Computed values

When the reaction Al* + 3 F* + Hacac(g) → Al vacancy + AlF2(acac)(g) + HF(g) at a top Al atom (originally bonded to 3 F and 3 O) on fluorinated α-Al2O3(0001), with 10.2 F per nm² (in a rebuilt form of the surface, 1.37 nm² cell) is calculated with HSE06-D3(BJ)//r²SCAN+rVV10 (remark: r2SCAN+rVV10 missed its lab check on which materials etch; the starting site has a lower form; the surface has many rebuilt forms, and lower ones may exist), the overall reaction energy per atom removed is 3.34 eV.